Formula, Symmetry, Case, Theory, Remark, Result
non-crystalline Ga-Zn oxide of metal composition Ga:Zn = 1:2, -, "O atom (neighbours Zn at 1.95 Å (which has 4 O), Zn at 1.98 Å (3 O), Ga at 2.00 Å (4 O), Zn at 2.10 Å (4 O); 2.28 Å from the defect) at an O vacancy (charge 0; the missing O was bonded to 2 Ga and 2 Zn; nearest metals Ga at 1.5 Å, Zn at 1.5 Å, Ga at 1.9 Å, Zn at 2.9 Å and Ga at 3.5 Å)", LAK ΔSCF on r2SCAN geometries, not checked against measurements; a learned potential made the glass, ΔBE(O 1s) relative to the O mean in the defect-free film -0.50 eV
Si4O5N2/Si(001), -, "O atom (bonded to 2 Si at 1.60 to 1.61 Å with an angle of 164°; 3.5 Å from the defect's centre; 0.6 Å into the amorphous Si4O5N2 from the interface) at a Si dangling bond (backed by three Si, a model of the Pb1 centre) with added SH (charge 0; 0.4 Å into the Si from the interface) in a stack", r2SCAN ΔSCF on HSE06 geometries, atoms' shifts narrowly missed their lab check; one small model of the interface, "O 1s BE shift (reference: mean peak position inside the amorphous Si4O5N2, defect absent) -0.54 eV"
Mo(110)/m-HfO2(010)/Mo(110) stack with 5.6 extra O atoms per nm², -, O atom (bonded to 3 Hf at 2.06 to 2.17 Å and 1 Mg at 2.28 Å; bonded to the added Mg; 4.4 Å into the monoclinic HfO2(010) from the electrode's outer plane) at Mg on Hf's site (3.2 Å into the monoclinic HfO2(010) from the electrode's outer plane) in a stack, r2SCAN ΔSCF, atoms' shifts narrowly missed their lab check; one small model of the interface; the shift's zero is unsure by a few tenths of an eV, O 1s XPS chemical shift relative to the average binding energy 3–5.5 Å from the metal electrode in defect-free monoclinic HfO2(010) -0.36 eV
(001) silicon with ZrO2 over an interlayer of SiO2, -, O atom (bonded to 2 Si at 1.63 to 1.64 Å with an angle of 166°; 2.8 Å from the defect's centre; 2.8 Å into the amorphous SiO2 from the Si/SiO2 interface at the channel's upper face) at interstitial H (charge 0; spin moment 1 μB; 1.3 Å into the amorphous SiO2 from the Si/SiO2 interface at the channel's upper face) in a stack, PBEsol ΔSCF on HSE06 geometries, atoms' shifts narrowly missed their lab check; one small model of the interface; the mean of any spin-split line, O 1s binding energy shift with respect to the average peak position within the amorphous SiO2 on top of the channel without the defect -0.04 eV
TMS-functionalized α-cristobalite SiO2(101) with 2.4 O-TMS and 2.4 OH per nm², -, "O atom (in a molecule with no bond to the surface; bonded to C; accepting an H bond from O) of intact adsorbed EtCOOH, adsorbed at an areal density of 0.61/nm²", r2SCAN ΔSCF on r2SCAN+rVV10 geometries, "not checked against measurements; one of several forms of this termination; at best metastable, as a reacted form is lower", core-level O 1s binding-energy shift relative to O bonded to C in gaseous EtCOOH -1.04 eV; initial-state part of the O 1s shift (relative to O bonded to C in gaseous EtCOOH) 0.08 eV; final-state (screening) part of the O 1s shift (relative to O bonded to C in gaseous EtCOOH) -1.12 eV
amorphous In-Zn oxide (In:Zn = 1:2), -, "O atom (neighbours Zn at 1.97 Å (which has 4 O), Zn at 1.98 Å (4 O), Zn at 2.02 Å (4 O), In at 2.16 Å (6 O)), defect-free, quenched sample 3", LAK ΔSCF on r2SCAN geometries, not checked against measurements; a learned potential made the glass, ΔBE(O 1s) relative to the O mean in the defect-free film -0.10 eV
amorphous In-Ga-Zn oxide (In:Ga:Zn = 1:1:2), -, "O atom (neighbours Ga at 1.84 Å (which has 4 O), Ga at 1.88 Å (4 O), Zn at 1.95 Å (4 O)), defect-free, quenched sample 7", HSE06 ΔSCF on r2SCAN geometries, not checked against measurements; a learned potential made the glass, ΔBE(O 1s) relative to the O mean in the defect-free film 0.47 eV
"Mo(110), with half a layer of O in threefold hollows (2×1)", -, "O atom (in C9H21O3Ti; bonded to C and Ti; one of 2 alike) of reacted Ti(OiPr)4 (split into C9H21O3Ti (on Mo and O) and C3H7O (on Mo)), coverage 0.55 per nm²", PBEsol ΔSCF on r2SCAN+rVV10 geometries, not checked against measurements; other products may be lower, "core-level O 1s binding-energy shift (relative to O bonded to C and Ti in gaseous Ti(OiPr)4, after adding the adsorbate-free surface's work function) -0.24 eV"
non-crystalline Ga-Zn oxide of metal composition Ga:Zn = 5:1, -, "O atom (of a hydroxyl; neighbours Ga at 1.87 Å (which has 4 O), Ga at 1.91 Å (4 O); H at 0.988 Å; 0.99 Å from the defect) at two interstitial H from a split H2 (charge 0; as one H on metal and a hydroxyl; the metals nearest to either H are Ga at 1.6 Å, Ga at 2.4 Å, Ga at 2.5 Å, Zn at 2.8 Å and Ga at 3.0 Å)", LAK ΔSCF on r2SCAN geometries, a learned potential made the glass, ΔBE(O 1s) relative to the O mean in the defect-free film 1.88 eV
non-crystalline In-Ga oxide of metal composition In:Ga = 3:1, -, "O atom (neighbours In at 1.99 Å (which has 4 O), In at 2.08 Å (6 O), In at 2.11 Å (4 O); 3.26 Å from the defect) at an O vacancy with one H 3.2 Å away (charge -1; as H on metal; the missing O was bonded to 4 In; the metals nearest to the vacant site are In at 1.8 Å, In at 1.8 Å, In at 2.4 Å, In at 3.8 Å and In at 3.8 Å)", r2SCAN ΔSCF, "not checked against measurements; a learned potential made the glass; metals trap two of the electrons, and in HSE06 such forms are almost never as stable as charge +1; without the cell's charged background, about 0.2 eV higher per unit of positive charge", ΔBE(O 1s) relative to the O mean in the defect-free film -0.78 eV
cubic Y2O3, Ia-3, "Ca on Y's site next to a vacancy of O, charge -1, on the Y site with 6 O at 2.28 Å, atom: O with 3 Y at 2.21 to 2.30 Å and 1 Ca at 2.37 Å, 2.4 Å from the defect", PBEsol ΔSCF on r2SCAN geometries, such values missed their lab check, ΔEB(O 1s) relative to the perfect crystal -0.58 eV
HfO2/Si(001), -, O atom (bonded to 3 Hf at 1.96 to 2.20 Å; 4.5 Å from the defect's centre; 2.2 Å into the amorphous HfO2 from the interface) at an O vacancy (charge 0; 2.7 Å into the amorphous HfO2 from the interface) in a stack, PBEsol ΔSCF on HSE06 geometries, atoms' shifts narrowly missed their lab check; one small model of the interface, "O 1s BE shift (reference: mean peak position inside the amorphous HfO2, defect absent) -0.23 eV; O 1s ΔBE (initial-state part, ref. mean BE inside a-HfO2 without the defect) -0.20 eV; final-state contribution to the O 1s core-level shift relative to the mean line inside defect-free amorphous HfO2 -0.03 eV"
non-crystalline In-Zn oxide of metal composition In:Zn = 1:1, -, "O atom (of a hydroxyl; neighbours Zn at 1.99 Å (which has 4 O), Zn at 2.02 Å (5 O), Zn at 2.08 Å (4 O); H at 0.985 Å; 0.99 Å from the defect) at interstitial H (charge -1; as a hydroxyl; nearest metals In at 2.2 Å, Zn at 2.3 Å, Zn at 2.3 Å, Zn at 2.5 Å and Zn at 2.8 Å)", LAK ΔSCF on r2SCAN geometries, "a learned potential made the glass; it may ionize in a larger cell; metals trap two of the electrons, and in HSE06 such forms are almost never as stable as charge +1; without the cell's charged background, about 0.2 eV higher per unit of positive charge", ΔBE(O 1s) relative to the O mean in the defect-free film 1.62 eV
amorphous InGaZnO4 (a-InGaZnO4), -, "O atom (of a hydroxyl; neighbours Ga at 1.88 Å (which has 4 O), In at 2.23 Å (6 O); H at 0.992 Å; 0.99 Å from the defect) at interstitial H (charge +1; as a hydroxyl; nearest metals Ga at 2.5 Å, Ga at 2.5 Å, In at 2.8 Å, In at 2.8 Å and Ga at 3.2 Å)", HSE06 ΔSCF on r2SCAN geometries, "a learned potential made the glass; includes a lasting rearrangement of the glass; without the cell's charged background, about 0.2 eV higher per unit of positive charge", ΔBE(O 1s) relative to the O mean in the defect-free film 0.71 eV
clean Al(111) surface, -, "O atom (in O3Ru; bonded to Ru) of reacted RuO4 (split into O3Ru (on Al) and O (on Al)), adsorbed at an areal density of 0.91/nm²", r2SCAN ΔSCF on r2SCAN+rVV10 geometries, not checked against measurements; other products may be lower, "ΔBE(O 1s) vs. O bonded to Ru in RuO4(g) (adsorbate-free surface work function Φ added) -5.83 eV; O 1s BE shift, initial-state part (adsorbate-free surface WF added, reference: O bonded to Ru in gas-phase RuO4) -2.18 eV; electronic relaxation part of the work-function-corrected oxygen 1s XPS shift vs. O attached to Ru in RuO4 vapour (Φ of the adsorbate-free surface added) -3.65 eV"
a-InGaZnO (In:Ga:Zn = 1:3:6), -, "O atom (of a hydroxyl; neighbours Zn at 1.90 Å (which has 4 O), Zn at 2.21 Å (5 O), In at 2.30 Å (6 O); H at 0.997 Å; 1.0 Å from the defect) at interstitial H (charge -1; as a hydroxyl; nearest metals Zn at 2.3 Å, Zn at 2.4 Å, Ga at 2.6 Å, Zn at 2.6 Å and In at 3.0 Å)", r2SCAN ΔSCF, "a learned potential made the glass; metals trap two of the electrons, and in HSE06 such forms are almost never as stable as charge +1; includes a lasting rearrangement of the glass; without the cell's charged background, about 0.2 eV higher per unit of positive charge", ΔBE(O 1s) relative to the O mean in the defect-free film 0.16 eV
alpha-quartz germanium oxide, #152, "Ge vacancy adjacent to a P atom occupying a Ge lattice site (VGe–PGe), charge -3, atom: O with 1 P at 1.47 Å, 1.5 Å from the defect", r2SCAN ΔSCF, such values missed their lab check, "ΔEB(O 1s) relative to the perfect crystal -2.80 eV; initial-state component of the oxygen 1s XPS chemical shift, referenced to the defect-free host -3.38 eV; core-hole screening component of the oxygen 1s XPS chemical shift vs. the defect-free crystal 0.58 eV"
SiO2 on Si0.75Ge0.25(110) pseudomorphic to Si, -, O atom (bonded to 2 Si at 1.61 Å with an angle of 146°; 3.5 Å from the defect's centre; 5.0 Å into the amorphous SiO2 from the interface) at an O vacancy (charge 0; 3.4 Å into the amorphous SiO2 from the interface) in a stack, PBEsol ΔSCF on HSE06 geometries, atoms' shifts narrowly missed their lab check; one small model of the interface, "O 1s BE shift (reference: mean peak position inside the amorphous SiO2, defect absent) -0.19 eV; O 1s ΔBE (initial-state part, ref. mean BE inside a-SiO2 without the defect) -0.08 eV; final-state contribution to the O 1s core-level shift relative to the mean line inside defect-free amorphous SiO2 -0.11 eV"
a-InGaZnO (In:Ga:Zn = 3:1:2), -, hydroxyl's O at an O vacancy holding two H (charge +2), LAK ΔSCF on r2SCAN geometries, "a learned potential made the glass; without the cell's charged background, about 0.2 eV higher per unit of positive charge; some sites include a lasting rearrangement of the glass", "mean O 1s core-level binding-energy shift over 7 sites (relative to the O mean in the defect-free film) 1.61 eV; ΔBE(O 1s) relative to the O mean in the defect-free film (min of 7 sites) 1.31 eV; highest O 1s core-level shift among 7 sites, relative to the mean O 1s binding energy of the defect-free film 2.25 eV"
monoclinic zirconium oxide, #14, "Nb atom occupying a Zr lattice site adjacent to a Ge atom occupying a Zr lattice site (NbZr–GeZr), charge -1, atom: O with 1 Nb at 1.95 Å and 2 Zr at 2.16 to 2.25 Å, 1.9 Å from the defect", r2SCAN ΔSCF, such values missed their lab check, "oxygen 1s core-electron binding energy minus its value at the same site in the defect-free lattice -0.21 eV; O 1s BE shift referenced to the mean over O sites in the pristine host 0.01 eV; initial-state term of ΔEB(O 1s) (defective minus perfect crystal, same site) 0.04 eV; ΔEB(O 1s) due to final-state effects (vs. the same site in the pristine host) -0.25 eV"
amorphous Al2O3 between TiN(001) electrodes, -, O atom (bonded to 3 Al at 1.73 to 1.82 Å; 2.7 Å from the defect's centre; 3.8 Å into the amorphous Al2O3 from the electrode's outer plane) at interstitial O (1.9 Å into the amorphous Al2O3 from the electrode's outer plane) in a stack, r2SCAN ΔSCF, "atoms' shifts narrowly missed their lab check; one small model of the interface; the stack has a lower, rebuilt form; includes a wider rearrangement of the stack; the shift's zero is unsure by a few tenths of an eV", "O 1s BE shift (reference: mean peak position in defect-free amorphous Al2O3, 3–5.5 Å from the metal) -0.18 eV"
bare monoclinic HfO2(-111), -, "O atom (bonded to C, and to Hf of the surface) of intact adsorbed acetone, coverage 0.76 per nm²", r2SCAN ΔSCF on r2SCAN+rVV10 geometries, not checked against measurements; a bond of the surface opens, core-level O 1s binding-energy shift (relative to O bonded to C in gaseous acetone) -1.93 eV; initial-state part of the O 1s shift (relative to O bonded to C in gaseous acetone) 0.01 eV; final-state (screening) part of the O 1s shift (relative to O bonded to C in gaseous acetone) -1.94 eV
non-crystalline In-Zn oxide of metal composition In:Zn = 5:1, -, "O atom (neighbours Zn at 2.06 Å (which has 5 O), In at 2.07 Å (5 O), In at 2.13 Å (5 O), In at 2.52 Å (4 O); 3.06 Å from the defect) at an O vacancy holding one H (charge -1; as H on metal; the missing O was bonded to 4 In; nearest metals In at 1.9 Å, In at 2.0 Å, In at 2.3 Å, In at 2.9 Å and Zn at 3.7 Å)", LAK ΔSCF on r2SCAN geometries, "not checked against measurements; a learned potential made the glass; it may ionize in a larger cell; metals trap two of the electrons, and in HSE06 such forms are almost never as stable as charge +1; without the cell's charged background, about 0.2 eV higher per unit of positive charge", ΔBE(O 1s) relative to the O mean in the defect-free film -0.39 eV
amorphous Ga2O3 (a-Ga2O3), -, "O atom (neighbours Ga at 1.87 Å (which has 4 O), Ga at 1.88 Å (4 O), Ga at 1.92 Å (4 O); 2.56 Å from the defect) at an O vacancy holding one H (charge +1; as H on metal; the missing O was bonded to 3 Ga; nearest metals Ga at 1.9 Å, Ga at 2.2 Å, Ga at 2.6 Å, Ga at 2.7 Å and Ga at 2.9 Å)", HSE06 ΔSCF on r2SCAN geometries, "not checked against measurements; a learned potential made the glass; without the cell's charged background, about 0.2 eV higher per unit of positive charge", ΔBE(O 1s) relative to the O mean in the defect-free film 0.92 eV
clean β-Si3N4(0001) surface, -, "O atom (bonded to N, and to Si of the surface) of intact adsorbed N2O, adsorbed at an areal density of 0.67/nm²", PBEsol ΔSCF on r2SCAN+rVV10 geometries, "not checked against measurements; the surface is metastable, as it has a lower form; less sure, as electrons probably drifted into a level that the hole pulls down", O 1s binding energy shift relative to O bonded to N in gas-phase N2O -3.01 eV
"hydroxylated hexagonal La2O3(0001), with 10.0 OH per nm²", -, "surface O atom (bonded to H and 2 La, and to Ti of the adsorbate; level with the adsorbate-free surface's top heavy atom; one of 2 alike) beside the adsorbed product of the step O-H* + TiCl4 → O-TiCl3* + HCl, coverage 0.83 per nm²", HSE06 ΔSCF on r2SCAN+rVV10 geometries, "its lab check passed, but had no case like this; one of several forms of this termination; the surface is metastable, as it has a lower form; the substrate's O line converged slowly; the product may have lower forms; a little less sure, as it converged slowly", XPS chemical shift of O 1s from the substrate component 2.73 eV
a-InGaZnO (In:Ga:Zn = 2:1:3), -, "O atom (of a hydroxyl; neighbours Zn at 2.10 Å (which has 4 O), In at 2.24 Å (6 O), In at 2.30 Å (6 O); H at 0.984 Å; 0.98 Å from the defect) at interstitial H (charge +1; as a hydroxyl; nearest metals Zn at 2.4 Å, Zn at 2.4 Å, In at 2.5 Å, In at 2.6 Å and In at 2.7 Å)", HSE06 ΔSCF on r2SCAN geometries, "a learned potential made the glass; without the cell's charged background, about 0.2 eV higher per unit of positive charge", ΔBE(O 1s) relative to the O mean in the defect-free film 1.44 eV
HfZrO4 (hafnium zirconate), #7, "H in an interstitial position adjacent to a La atom occupying a Hf lattice site (H_i–La_Hf), polar orthorhombic phase, Hf and Zr in alternate (001) planes, charge -2, atom: O with 2 Zr at 2.07 to 2.29 Å, 1 Hf at 2.14 Å, 1 La at 2.31 Å and 2 O at 2.38 to 2.39 Å, 2.2 Å from the defect", HSE06 ΔSCF on r2SCAN geometries, such values missed their lab check, oxygen 1s core-electron binding energy minus its value at the same site in the defect-free lattice -0.36 eV; O 1s BE shift referenced to the mean over O sites in the pristine host -0.60 eV
non-crystalline Ga-Zn oxide of metal composition Ga:Zn = 1:5, -, O atom (of those within 4 Å) whose 1s level changes most at an O vacancy holding two H (charge 0), LAK ΔSCF on r2SCAN geometries, not checked against measurements; a learned potential made the glass; most sites include a lasting rearrangement of the glass, "mean O 1s core-level binding-energy shift over 8 sites (relative to the O mean in the defect-free film) -0.34 eV; ΔBE(O 1s) relative to the O mean in the defect-free film (min of 8 sites) -0.95 eV; highest O 1s core-level shift among 8 sites, relative to the mean O 1s binding energy of the defect-free film 0.61 eV; 1-sigma scatter of the oxygen 1s core-electron binding energy shift (ΔCEBE) across 8 sites 0.55 eV; mean O 1s binding-energy shift of the 3 sites coordinated by 1 Ga and 2 Zn, referenced to the mean for O in the defect-free film -0.36 eV; average O 1s chemical shift for oxygen bonded to 3 Zn (3 sites, relative to the mean oxygen binding energy in the defect-free film) -0.75 eV"
non-crystalline In-Zn oxide of metal composition In:Zn = 1:5, -, "O atom (neighbours Zn at 1.89 Å (which has 3 O), Zn at 1.98 Å (4 O), Zn at 2.13 Å (4 O), Zn at 2.15 Å (4 O); 1.61 Å from the defect) at an O vacancy (charge +2; the missing O was bonded to 4 Zn; nearest metals Zn at 1.9 Å, Zn at 1.9 Å, Zn at 2.1 Å, Zn at 2.3 Å and Zn at 3.4 Å)", LAK ΔSCF on r2SCAN geometries, "not checked against measurements; a learned potential made the glass; includes a lasting rearrangement of the glass; without the cell's charged background, about 0.2 eV higher per unit of positive charge", ΔBE(O 1s) relative to the O mean in the defect-free film 0.68 eV
a-Al2O3-coated a-InGaZn4O7, -, O atom (bonded to 1 H at 0.98 Å and 2 Al at 1.80 to 1.86 Å; bonded to the added H; 3.1 Å into the amorphous Al2O3 from the interface) at an O vacancy with added H (charge +3; 3.7 Å into the amorphous Al2O3 from the interface) in a stack, HSE06 ΔSCF, atoms' shifts narrowly missed their lab check; one small model of the interface; includes a wider rearrangement of the stack; atoms move off their sites; the passivant doesn't stay bonded at the defect; a lower structure may be missing, O 1s binding energy shift with respect to the same atom without the defect 2.86 eV
bare (110) face of InAs, -, "O atom (in ClMoO2; bonded to Mo, and to In of the surface; one of 2 alike) of the adsorbed product of the step MoO2Cl2 → MoO2Cl* + Cl*, adsorbed at an areal density of 0.64/nm²", r2SCAN ΔSCF on r2SCAN+rVV10 geometries, "not checked against measurements; the product may have lower forms; less sure, as electrons probably drifted into a level that the hole pulls down", O 1s binding energy shift relative to O bonded to Mo in gas-phase MoO2Cl2 -2.65 eV; final-state term of ΔBE(O 1s) vs. gas-phase MoO2Cl2 (reference O bonded to Mo) -2.57 eV